formula  symmetry  system  method  result  experiment
wurtzite CdSe  -  (10-10) face, film thickness 18.6 Å  PBEsol+D3(BJ)  calculated smallest direct gap 0.925 eV  bulk CdSe (P63mc): band gap = 1.7 eV (300 K)
LuBa2Cu3O6  P4/mmm  neutral Lu interstitial, 48-atom cell, from the pure elements  r2SCAN  formation energy -0.54 eV  -